Calculated properties

compound, system, functional, remark, shortest bond from adsorbate N to surface Mo [Å], N-H bond length within the adsorbate [Å], N-N bond length within the adsorbate [Å]
N2H4 adsorbed on Mo(110) with an Br precoverage of 5.3 nm⁻², 1.12 nm² cell, rev-vdW-DF2, "the layer rearranges into a higher form than its reference, and a lower one may exist", 2.27, 1.03, 1.48